First-principles data

crystal; system; method; remark; energy relative to 0.75 rock-salt MgO + 0.25 wurtzite ZnO [meV per formula unit]
(001)-oriented rock-salt MgO/ZnO superlattice; 3:1 cation layers per repeat, no external stress; DFT (PBEsol); not checked against measurements; 48.6